Simulation summary

Formula & System & Functional & Remark & Result \\
\hline
AlCpCl2 adsorbed on Al/Rh-terminated RhAl(110) & - & detailed balance with unit sticking on RPBE//rev-vdW-DF2 & the same calculation in rev-vdW-DF2 missed its lab check on binding energies & log10 of the desorption rate constant in s⁻¹ at 200 °C 9.7; log10 of the desorption rate constant in s⁻¹ at 300 °C 11.3; log10 of the desorption rate constant in s⁻¹ at 400 °C 12.4 \\
CH$_3$N(CH$_3$)CH$_2$CNCH$_3$* on Si-terminated CoSi$_2$(111) & - & r²SCAN+rVV10//rev-vdW-DF2 & the same calculation in rev-vdW-DF2 missed its lab check & E$_{form}$ (ref. CH$_4$(g), NH$_3$(g), H$_2$(g)) 4.55 eV \\
CoCp2 adsorbed on bare AlN(10-10) & molecular adsorption, coverage 1.08 nm⁻² & r²SCAN+rVV10 & partly dissociated, with a bond stretched by over 18%; a dense layer's value rather than a lone molecule's; at best metastable, as a reacted form is lower in r2SCAN+rVV10 & total Bader charge summed over the adsorbate atoms, net of nuclear charge -0.55 e; vacuum level shift ΔE$_{vac}$ due to adsorption -0.81 eV; absolute Hirshfeld spin moment of the adsorbate 1.06 μ_B \\
alpha-Al$_2$O$_3$ & v$_{\mathrm{O}}$–H$_{\mathrm{i}}$ pair, charge -1, C1 symmetry, local vibrational mode: the 3rd highest of 3 & RPBE at r²SCAN's lattice & - & harmonic vibrational frequency 969 cm^-1 \\